At the DFT (r2SCAN) level, the (110) surface of Ta2NbB2 [P4/mbm] shows a surface energy of 3.45 J/m2.